Computed values

Q: What does rev-vdW-DF2//r²SCAN+rVV10 give for the reaction O-H* + TiBr4 → O-TiBr3* + HBr at a full inhibitor layer of (dimethylamino)trimethylsilane (bound by SiMe3(NMe2) + H* → SiC3H9* + C2H7N; 2.8 per nm²), less one molecule per cell, on amorphous SiO2 with 4.1 OH per nm² (1.45 nm² cell) (remark: not checked against measurements; one patch of a glass that a learned potential made; the slab has a lower form)?
A: The transition-state energy (relative to the separated reactants) is 0.40 eV, the activation barrier (from the adsorbed state) is 0.84 eV, the shift of the transition-state energy by the inhibitor (inhibited less uninhibited surface, each at its best site) is 0.50 eV, the reaction energy (from the separated reactants to the adsorbed products) is -0.01 eV and the reaction energy (from the separated reactants to the separated products) is 0.28 eV.

Q: What does r²SCAN+rVV10 give for the reaction Ru(acac)2(CO)2 → Ru(acac)(CO)2* + acac* (Ru(acac)2(CO)2 = bis(acetylacetonato)dicarbonylruthenium) at a full inhibitor layer of butanethiol (bound by BuSH → C4H9S* + ½ H2; 6.1 per nm²) on pristine Cu(111) (1.48 nm² surface unit cell) (remark: not checked against measurements; a surface atom is drawn up, over an unknown barrier; from a constrained structure, not a true saddle; its electronic state is in doubt)?
A: The transition-state energy (relative to the separated reactants) is 2.63 eV, the activation barrier (from the adsorbed state) is 3.03 eV and the shift of the transition-state energy by the inhibitor (inhibited less uninhibited surface, each at its best site) is 4.35 eV.

Q: What does optB88-vdW//r²SCAN+rVV10 give for the reaction O-[C6H12BO2]* + HfCl4 → O-HfCl3* + [C6H12BO2]Cl at a full inhibitor layer of pinacolborane (bound by HBpin + H* → BC6H12O2* + H2; 3.3 per nm²), less one molecule per cell, on amorphous HfO2 with 6.7 OH/nm² (1.19 nm² surface unit cell) (remark: not checked against measurements; one patch of a glass that a learned potential made)?
A: The transition-state energy (relative to the separated reactants) is 0.37 eV, the activation barrier (from the adsorbed state) is 1.17 eV, the reaction energy (from the separated reactants to the adsorbed products) is 0.16 eV and the reaction energy (from the separated reactants to the separated products) is 0.93 eV.

Q: What does rev-vdW-DF2//r²SCAN+rVV10 give for the reaction MoO2Cl2 → MoO2Cl* + Cl* at a full inhibitor layer of 1,2-ethanedithiol (bound by ethanedithiol → C2H5S2* + ½ H2; 3.4 per nm²) on TiN (100), bare (1.78 nm² surface unit cell) (remark: not checked against measurements; from a constrained structure, not a true saddle; the inhibitors move aside, over an unknown barrier; the reference layer relaxed to a lower form)?
A: The transition-state energy (relative to the separated reactants) is -0.83 eV, the activation barrier (from the adsorbed state) is 0.87 eV and the shift of the transition-state energy by the inhibitor (inhibited less uninhibited surface, each at its best site) is 2.42 eV.

Task: estimate the optB88-vdW//r²SCAN+rVV10 result for the reaction [C4H9Si]H* + HfCl4 → [C4H9Si]HfCl3* + HCl at a full inhibitor layer of butylsilane (bound by SiH3(nBu) → SiC4H10* + H2; 6.3 per nm²), less one molecule per cell, on bare Ru(0001) (1.57 nm² cell) (remark: not checked against measurements; from a constrained structure, not a true saddle; the reference layer relaxed to a lower form; the top may be a constrained point on the way into the layer).
Answer: transition-state energy (relative to the separated reactants) 2.53 eV

Task: estimate the rev-vdW-DF2//r²SCAN+rVV10 result for the reaction [C2H5O]* + HfI4 → I* + [C2H5O]HfI3 at a full inhibitor layer of ethanol (bound by EtOH → C2H5O* + ½ H2; 6.7 per nm²) on pristine W(110) (1.48 nm² surface unit cell) (remark: not checked against measurements; a lower path may exist; from a constrained structure, not a true saddle; the top may be a constrained point on the way into the layer).
Answer: transition-state energy (relative to the separated reactants) 0.65 eV